First-principles data

1. Fe2IrRh6 in C2/m: DFT-r2SCAN density of states within about 0.2 eV of the Fermi level 1.127 states/eV per atom, spin polarisation near the Fermi level 20.21 %, largest spin moment on one atom 3.167 μB